{"formula": "near-interfacial V_Si center in a Si3N4-on-Si(001) stack", "case": "d = 5.4 Å into Si from interface 1, 4 bonded Si neighbours", "xc": "HSE", "remark": "one site in one model; this method missed its lab check", "effective correlation energy U (negative for negative-U behavior), charge state +1 [eV]": 0.00, "effective correlation energy U (negative for negative-U behavior), charge state 0 [eV]": 1.08, "effective correlation energy U (negative for negative-U behavior), charge state -1 [eV]": 0.16}